{"formula": "Ti-doped Σ3 (112)[1-10] symmetric tilt grain boundary of fcc Ir", "case": "substituting for Ir 1.4 Å from the boundary plane, one solute atom per 0.72 nm²", "xc": "r²SCAN", "remark": "this method missed its lab check", "E_seg vs. substitutional solute in bulk Ir (E_seg < 0: segregation favored) [eV]": 0.23}